cleavage of the Cu(CO)–Cl bond in gas-phase CuCl(CO) by B2GP-PLYP-D3(BJ)//ωB97X-D3(BJ) (remark: not checked against measurements) -> D_0 5.11 eV
the gas-phase dissociation GeH3(iPr) → GeH2(iPr) + H by PBE0-D3(BJ)//ωB97X-D3(BJ) (remark: not checked against measurements) -> D_0 3.45 eV
gas-phase dissociation Ru(C2Me2)(CO)4 → Ru(CO)4 + MeC≡CMe, C2Me2: 2-butyne by ωB97M-V//ωB97X-D3(BJ) (remark: not checked against measurements) -> D_0 1.09 eV
cleavage of the GeOBr–Br bond in gas-phase GeOBr₂ by r2SCAN-D4//ωB97X-D3(BJ) (remark: not checked against measurements) -> D_0 2.72 eV
cleavage of the CH₂Cl–F bond in gas-phase CH₂FCl by ωB97M-V//ωB97X-D3(BJ) (remark: not checked against measurements) -> D_0 4.69 eV
gas-phase dissociation BMe2(SiCl3) → BMe2 + SiCl3 by ωB97M-V//ωB97X-D3(BJ) (remark: not checked against measurements) -> D_0 3.91 eV
gas-phase dissociation SiCl2(NMe2)2 → SiCl2(NMe2) + NMe2 by ωB97M-V//ωB97X-D3(BJ) (remark: not checked against measurements) -> D_0 4.24 eV
the gas-phase dissociation Rh(OMe)3 → Rh(OMe)2 + OCH3 by r2SCAN-D4//ωB97X-D3(BJ) (remark: not checked against measurements) -> D_0 2.37 eV
the gas-phase dissociation SiH2(OtBu) → SiH(OtBu) + H by PBE0-D3(BJ)//ωB97X-D3(BJ) (remark: not checked against measurements) -> D_0 2.41 eV
gas-phase dissociation NiF(dmap) → Ni(dmap) + F, dmap: 1-dimethylamino-2-propoxo by B2GP-PLYP-D3(BJ)//ωB97X-D3(BJ) (remark: not checked against measurements; spin-contaminated; an electronic state is unsure) -> D_0 5.93 eV
gas-phase dissociation AlPhCl → AlPh + Cl by PBE0-D3(BJ)//ωB97X-D3(BJ) (remark: not checked against measurements) -> D_0 3.72 eV
the gas-phase dissociation SiCl2(NH2)2 → SiCl(NH2)2 + Cl by PBE0-D3(BJ)//ωB97X-D3(BJ) (remark: not checked against measurements) -> D_0 4.83 eV
the gas-phase dissociation SnF3(OH) → SnF2(OH) + F by B2GP-PLYP-D3(BJ)//ωB97X-D3(BJ) (remark: not checked against measurements) -> D_0 4.58 eV
gas-phase dissociation AlCl(OSiMe3) → Al(OSiMe3) + Cl by B2GP-PLYP-D3(BJ)//ωB97X-D3(BJ) (remark: not checked against measurements) -> D_0 2.99 eV
removal of CO from gaseous MnBr(CO)₃ to leave MnBr(CO)₂ by ωB97M-V//ωB97X-D3(BJ) (remark: not checked against measurements) -> D_0 0.55 eV
the gas-phase dissociation InMe2(OSiH3) → InMe2 + SiH3O by CCSD(T)//ωB97X-D3(BJ) (remark: not checked against measurements) -> D_0 4.42 eV
gas-phase dissociation In(NMe3) → In + NMe3 by B2GP-PLYP-D3(BJ)//ωB97X-D3(BJ) (remark: not checked against measurements) -> D_0 0.46 eV
gas-phase dissociation SiHMe2Cl → SiHMeCl + CH3 by B2GP-PLYP-D3(BJ)//ωB97X-D3(BJ) (remark: not checked against measurements) -> D_0 3.85 eV
the gas-phase dissociation MnCp(NH2) → Mn(NH2) + Cp by B2GP-PLYP-D3(BJ)//ωB97X-D3(BJ) (remark: not checked against measurements; a ground state's spin is unsure) -> D_0 3.43 eV
gas-phase dissociation Ga(allyl)Me → GaMe + allyl by ωB97M-V//ωB97X-D3(BJ) (remark: not checked against measurements) -> D_0 0.73 eV
gas-phase dissociation CoCp(CO)(NH3) → CoCp(NH3) + CO by ωB97M-V//ωB97X-D3(BJ) (remark: not checked against measurements; a ground state's spin is unsure) -> D_0 0.99 eV
the gas-phase dissociation AlBr2 → AlBr + Br by PBE0-D3(BJ)//ωB97X-D3(BJ) (remark: not checked against measurements) -> D_0 2.50 eV
gas-phase dissociation GeH3(tBu) → GeH2(tBu) + H by B2GP-PLYP-D3(BJ)//ωB97X-D3(BJ) (remark: not checked against measurements) -> D_0 3.52 eV
gas-phase dissociation Ir(Me-amd)(CO)2 → Ir(CO)2 + Me-amd, Me-amd: N,N'-dimethylacetamidinato by ωB97M-V//ωB97X-D3(BJ) (remark: not checked against measurements) -> D_0 4.18 eV
gas-phase dissociation MgCp(SH) → Mg(SH) + Cp by ωB97M-V//ωB97X-D3(BJ) (remark: not checked against measurements) -> D_0 3.62 eV
cleavage of the C₂H–F bond in gas-phase C₂HF, parent molecule: fluoroacetylene by ωB97M-V//ωB97X-D3(BJ) (remark: not checked against measurements) -> D_0 5.75 eV
gas-phase dissociation GaCl2(dmae) → GaCl(dmae) + Cl, dmae: 2-dimethylaminoethoxo by B2GP-PLYP-D3(BJ)//ωB97X-D3(BJ) (remark: not checked against measurements) -> D_0 4.57 eV
gas-phase dissociation Cu(acac)(CO) → Cu(acac) + CO, acac: acetylacetonato by PBE0-D3(BJ)//ωB97X-D3(BJ) (remark: not checked against measurements) -> D_0 1.64 eV
gas-phase dissociation TiCpMe3 → TiCpMe2 + CH3 by ωB97M-V//ωB97X-D3(BJ) (remark: not checked against measurements) -> D_0 2.28 eV
gas-phase dissociation SiMe3(StBu) → SiMe3 + StBu by ωB97M-V//ωB97X-D3(BJ) (remark: not checked against measurements) -> D_0 3.92 eV
gas-phase dissociation MgCl(OSiMe3) → MgCl + OSiMe3 by ωB97M-V//ωB97X-D3(BJ) (remark: not checked against measurements) -> D_0 4.96 eV
gas-phase dissociation Hf(OEt)2 → Hf(OEt) + OEt by CCSD(T)//ωB97X-D3(BJ) (remark: not checked against measurements; a structure keeps a stray imaginary mode) -> D_0 5.28 eV